AuRu (Fddd, #70)
functional: optB86b-vdW
D(E) averaged from about 0.4 eV below to about 0.4 eV above EF: 1.080 states/eV per atom

Zn6Cu2Ag2LuLa (Imm2, #44), ε_biax = -0.8% in the (010) plane
functional: GGA-PBEsol
D(E) averaged from about 0.4 eV below to about 0.4 eV above EF: 0.450 states/eV per atom
strain-induced change in total energy: 1.195 meV atom⁻¹
mean in-plane stress (negative in compression): -1.440 GPa

SnIr2Ti (I4/mmm, #139)
functional: GGA-PBEsol
D(E) averaged from about 0.4 eV below to about 0.4 eV above EF: 0.489 states/eV per atom
maximum phonon frequency at Γ (simulation cell): 304.7 cm⁻¹

SnGe5SiC (Pm)
functional: GGA-PBEsol
D(E) averaged from about 0.4 eV below to about 0.4 eV above EF: 0.114 states/eV per atom

Zr6NiInGa (P-6)
functional: OFR2
D(E) averaged from about 0.4 eV below to about 0.4 eV above EF: 1.109 states/eV per atom
mixing energy relative to Zr6NiIn2 and Zr6NiGa2 in the P-62m structure: -1.034 meV atom⁻¹

PtNiPd4Ru2Ge4 (I-42m, #121)
functional: HSE
D(E) averaged from about 0.4 eV below to about 0.4 eV above EF: 0.452 states/eV per atom
maximum phonon frequency at Γ (simulation cell): 306.4 cm⁻¹

BiY4La4Sb3 (I4mm, #107)
functional: GGA-PBEsol
D(E) averaged from about 0.4 eV below to about 0.4 eV above EF: 1.133 states/eV per atom
maximum phonon frequency at Γ (simulation cell): 177.6 cm⁻¹
mixing energy relative to LaYBi and LaYSb in the P4/nmm structure: 1.185 meV atom⁻¹

MoTi5N6 (P-3m1, #164)
functional: DFT-LDA
D(E) averaged from about 0.4 eV below to about 0.4 eV above EF: 0.481 states/eV per atom

1T-PdTe2
functional: WC
D(E) averaged from about 0.4 eV below to about 0.4 eV above EF: 0.481 states/eV per atom

Cs2ZnCl3F2 (Amm2)
functional: HSE
D(E) averaged from about 0.4 eV below to about 0.4 eV above EF: 0.486 states/eV per atom
maximum phonon frequency at Γ (simulation cell): 397.7 cm⁻¹

SrMo2Ge2C (P4/mmm)
functional: GGA-PBEsol
D(E) averaged from about 0.4 eV below to about 0.4 eV above EF: 0.489 states/eV per atom
maximum phonon frequency at Γ (simulation cell): 713.7 cm⁻¹

Ru4Nb5Hf3 (I4/mmm, #139), -2% axial strain in the [001] direction
functional: r²SCAN
D(E) averaged from about 0.4 eV below to about 0.4 eV above EF: 0.725 states/eV per atom
strain-induced change in total energy: 2.876 meV atom⁻¹
longitudinal stress in uniaxial tension (+) or compression (−): -2.749 GPa

SnNi10Sb (C2/m, #12)
functional: DFT-LDA
D(E) averaged from about 0.4 eV below to about 0.4 eV above EF: 1.416 states/eV per atom

Al2Ru (I4/mmm, #139)
functional: DFT-LDA
D(E) averaged from about 0.4 eV below to about 0.4 eV above EF: 0.231 states/eV per atom

WNi3MgZn (I4/mmm)
functional: r2SCAN+rVV10
D(E) averaged from about 0.4 eV below to about 0.4 eV above EF: 0.514 states/eV per atom
mixing energy relative to WNi3Zn2 and WNi3Mg2 in the P4/mmm structure: -12.83 meV atom⁻¹

Co4Al3Ge (Pmmm)
functional: rVV10
D(E) averaged from about 0.4 eV below to about 0.4 eV above EF: 0.495 states/eV per atom
degree of spin polarisation around EF: 32.93 %
highest spin moment of any atom: 0.479 μB

CuNi3Mn2 (P4/mmm, #123), cell parameters taken from Mn2Pd3Cu
functional: DFT-LDA
D(E) averaged from about 0.4 eV below to about 0.4 eV above EF: 0.985 states/eV per atom
highest spin moment of any atom: 3.352 μB

Pt2PdRh3O6 (C2/m, #12)
functional: r²SCAN
D(E) averaged from about 0.4 eV below to about 0.4 eV above EF: 0.162 states/eV per atom
maximum phonon frequency at Γ (simulation cell): 685.7 cm⁻¹
mixing energy relative to RhPdO2 and RhPtO2 in the R-3m structure: 1.789 meV atom⁻¹

Y6Ge2Te3Se (C2)
functional: DFT-LDA
D(E) averaged from about 0.4 eV below to about 0.4 eV above EF: 0.341 states/eV per atom

Cu2AuPtPd (Cm, #8)
functional: DFT-LDA
D(E) averaged from about 0.4 eV below to about 0.4 eV above EF: 0.598 states/eV per atom

Ga2InAgLa (C2, #5)
functional: mBEEF
D(E) averaged from about 0.4 eV below to about 0.4 eV above EF: 0.316 states/eV per atom

PdB2O4 (C2/c, #15)
functional: vdW-DF2
D(E) averaged from about 0.4 eV below to about 0.4 eV above EF: 0.353 states/eV per atom

CoScHf (Ima2, #46)
functional: HSE
D(E) averaged from about 0.4 eV below to about 0.4 eV above EF: 0.773 states/eV per atom
maximum phonon frequency at Γ (simulation cell): 253.5 cm⁻¹

La3Y3InGa2Ge3 (C2)
functional: GGA-PBEsol
D(E) averaged from about 0.4 eV below to about 0.4 eV above EF: 0.745 states/eV per atom
isotropic shear modulus μ (Hill approximation): 40.28 GPa
VRH Young's modulus: 100.8 GPa
maximum phonon frequency at Γ (simulation cell): 193.7 cm⁻¹
mixing energy relative to LaYGaGe and LaYInGe in the Amm2 structure: 5.175 meV atom⁻¹
Poisson's ratio (Hill): 0.252